Relaxed structures from a DFT study of the gas-phase reaction MoOCl4 + Si(OH)(CH3)(OSiH3)2 → Mo(OSi(CH3)(OSiH3)2)(OH)Cl4; second reactant: a molecular model of a silanol beside a methyl, surface modeled: a low-k organosilicate

They can include metastable forms and fragments. Learned potentials proposed many of the starting structures.

A free molecule (1 C, 4 Cl, 10 H, 1 Mo, 4 O and 3 Si atoms, singlet), relaxed in ωB97X-D3(BJ):
23
pbc="F F F"
Mo -0.023 2.245 1.009
C 0.414 0.079 -2.992
H 1.346 0.645 -3.14
H 0.483 -0.86 -3.563
H -0.424 0.668 -3.394
Si 0.155 -0.283 -1.211
O 0.062 1.239 -0.461
O -1.247 -1.025 -0.957
Si -2.379 -1.653 0.061
H -3.102 -0.569 0.762
H -1.744 -2.574 1.031
H -3.329 -2.414 -0.788
O 1.421 -1.043 -0.575
Si 2.059 -1.887 0.688
H 2.639 -0.962 1.686
H 1.021 -2.744 1.308
H 3.131 -2.744 0.124
Cl -0.301 0.095 2.049
Cl -2.283 2.471 0.717
Cl 2.263 2.118 1.176
Cl 0.223 4.331 0.168
O -0.148 2.726 2.769
H -0.238 2.14 3.533
